In-Ga-Zn oxide (amorphous, 3:1:2 metal atomic ratio), Zn atom (bonded to 4 O; 2.96 Å from the defect) at an O vacancy with one H 2.8 Å away (charge -1; as H on metal; the missing O was bonded to 1 In, 1 Ga and 2 Zn; the metals nearest to the vacant site are Ga at 1.5 Å, In at 1.8 Å, Zn at 2.7 Å, Zn at 2.9 Å and Zn at 3.0 Å)
functional: r²SCAN
remark: such values missed their lab check; a learned potential made the glass; it may ionize in a larger cell; metals trap two of the electrons, and in HSE06 such forms are almost never as stable as charge +1
electric quadrupole interaction constant C_Q(⁶⁷Zn): 28.7 MHz
electric field gradient asymmetry parameter: 0.35